Si0.5Ge0.5(100)-(2×1), with one Cl on each dimer atom, N atom (in N2, which has no bond to the surface; bonded to N; one of 2 alike) of reacted N2O (split into N2 (with no bond to the surface) and O (on Si)), coverage 0.82 per nm² by r2SCAN on r2SCAN+rVV10 geometries (remark: one random arrangement of the alloy; other products may be lower; less sure, as electrons probably drifted into a level that the hole pulls down; a charge-transfer final state, so the main line may lie higher) => Q_Bader of N (final state, incl. core-hole charge) -0.56 e, adsorbate Bader electron gain in the core-hole state (overstates charge transfer) 0.53
reaction Ir(EtCp)(CO)2* → Ir(cyclo[C(CHCH3)CHCHCHCH])(CO)2* + H* on Ir(111) precovered with 1.9 (EtCp) per nm², 1.61 nm² cell by harmonic transition-state theory on r2SCAN+rVV10//rev-vdW-DF2 (remark: the same calculation in rev-vdW-DF2 missed its lab check on clean surfaces' barriers; an adsorbate's ring lies on the surface, and has nearly left its metal; may be too fast, as any rise to the separated fragments isn't counted) => log10 k_fwd (s⁻¹) at 200 °C 8.9, log10 k_fwd (s⁻¹) at 300 °C 9.7, log10 k_fwd (s⁻¹) at 400 °C 10.2
Mo(110)/w-Al0.67Sc0.33N(0001)/Mo(110) capacitor in short circuit, 8 cation planes thick, ordered alloy with zigzag chains of the rarer cation, bcc Mo strained to fit the film, abrupt single-domain model, with 1/3 N removed and 1/3 O added for each outermost cation at its top interface, polarized away from the top interface by r2SCAN+rVV10 (remark: the same calculation in HSE06 missed its lab check) => conduction-band offset from the electrode Fermi level (P away from the interface) 1.06 eV, electron barrier height for polarization directed toward the interface 1.43 eV, φ_Bp at the interface where P points from the electrode into the film 2.31 eV, depth of the valence-band maximum below the electrode Fermi level (P toward the interface) 1.94 eV
gaseous CoCp(PF3), name: (cyclopentadienyl)(trifluorophosphine)cobalt by ωB97M-V//ωB97X-D3(BJ) (remark: spin-contaminated) => energy change on structural relaxation of the anion after vertical electron attachment -0.60 eV
hydroxylated m-HfO2(-111) (2.3 terminal OH and 2.3 μ-OH per nm²), band of the O-H stretch of OH bonded to Hf (one mode per cell) at the reacting site before the step O-H* + TaCl5 → O-TaCl4* + HCl, 1.3 nm² cell by rev-vdW-DF2 (remark: such values missed their lab check in r2SCAN+rVV10) => vibrational frequency in the harmonic approximation 3684 1/cm
amorphous In-Ga-Zn oxide (In:Ga:Zn = 2:3:1), O atom (bonded to 1 In and 2 Ga; to 2 In and 2 Ga without the defect; 2.75 Å from the defect) at an O vacancy holding one H (charge +1; as H on metal; the missing O was bonded to 2 In and 2 Ga; nearest metals In at 2.1 Å, Ga at 2.2 Å, Ga at 2.4 Å, In at 2.5 Å and Zn at 2.9 Å) by HSE06 on r2SCAN geometries (remark: such values missed their lab check; a learned potential made the glass) => ¹⁷O quadrupolar coupling constant C_Q -4.11 MHz
beta-Si3N4, C substitutional on Si adjacent to a Mg substitutional on Si, in its lowest form at each charge by DD-r2SCAN (remark: not checked against measurements) => (0/-) thermodynamic transition level above the valence band edge 2.38 eV, pressure dependence of the (0/-1) level above E_V, d(E_T − E_V)/dP 18 meV/GPa, pressure coefficient of the depth of the (0/-1) charge transition level below the conduction band edge -4 meV/GPa
thermal ALD of TiSi2 on Si/Ti-terminated C54-TiSi2(131) (axes a < b < c) from Ti(N(CH3)2)4, then SiHCl3, then H2, doses: 10 Pa for 2 s then 100 Pa for 10 s then 100 Pa for 10 s, with 5 s purges by a mean-field microkinetic model on rev-vdW-DF2 (worse than guessing on published processes) (remark: this model missed its lab check; the model has no sink for the precursor's carbon, so any that stays limits growth; some by-products' volatility is assumed; whether it grows is reversed if a metal atom can join or leave the film with one halogen; saturation is unsure, as dense layers rebuild the surface; rests on which adsorbates are assumed to crowd each other; the precursor may go on decomposing, so the real window may end far lower; the film may be impure) => lower limit of the ALD temperature window (scanned from 50 to 400 °C) 400 °C